Calculated properties

When an orthorhombic (Pca2_1) Hf0.5Zr0.5O2(001) ferroelectric capacitor with Ti-terminated TiN(111) electrodes at zero bias (8 cation planes thick, ordered alloy, rock-salt TiN strained to fit the film, single domain, polarization counted from cubic fluorite, with Ga in place of all the outermost cations and 1/2 O removed for each outermost cation at its top interface, polarized toward the top interface) is calculated with r2SCAN+rVV10 (remark: not checked against measurements; an interface reacted; the reference film became distorted at an interface), the ΔΦ_Bn (top interface, vs. stoichiometric interface) is 1.21 eV.